Formula	Case	Functional	Remark	O K-edge absorption onset shift relative to the same atom without the defect [eV]	Shift in the center of gravity of the O K-edge absorption relative to the same atom without the defect [eV]
amorphous phase of InGaZnO4 (270 K/ps quench)	O atom (of a hydroxyl; neighbours Ga at 1.89 Å (which has 5 O), In at 2.27 Å (6 O), Ga at 2.31 Å (5 O); H at 1.002 Å; 1.0 Å from the defect) at interstitial H (charge +1; as a hydroxyl; nearest metals Ga at 2.5 Å, Ga at 2.6 Å, Ga at 2.7 Å, In at 2.8 Å and Zn at 2.8 Å)	r2SCAN with a full core hole	such values missed their lab check; a learned potential made the glass	1.57	0.83
amorphous InZnO_x (In/Zn = 2/1)	O atom (of a hydroxyl; neighbours In at 2.22 Å (which has 6 O), In at 2.25 Å (6 O), In at 2.37 Å (6 O); H at 0.983 Å; 0.98 Å from the defect) at interstitial H (charge +1; as a hydroxyl; nearest metals In at 2.7 Å, In at 2.8 Å, Zn at 2.8 Å, In at 2.9 Å and In at 3.1 Å)	r2SCAN with a full core hole	such values missed their lab check; a learned potential made the glass	1.78	0.74